Simulation summary

Crystal, Symmetry, Case, Functional, Remark, Effective mass of electrons [mₑ]
WMo3SSe7, -, sheet, r2SCAN, -, 0.46
BiScO3 (bismuth scandate), "I4/mcm, No. 140", -, PBE, -, 0.31
HfSnS4, "P-3m1, No. 164", "+1.6% uniaxial strain along [11-20], other dimensions held", r²SCAN+D3(BJ), -, 0.48
InGaAl2N4, "Pm, No. 6", -1% biaxial strain in the (001) plane, PBE, -, 0.22
CdHgZn2S4, P3m1, -1% biaxial strain in the (0001) plane, r2SCAN, -, 0.13
CuInW2O8, "C2/c, No. 15", +4.5% shear strain between [001] and [010], PBEsol, doubtful, 1.08
ZrTiSeS3O2, -, "sheet, +1% biaxial strain in its plane", LDA, -, 0.58
CdHg5Te6, "C2, No. 5", -, PBE, -, 0.36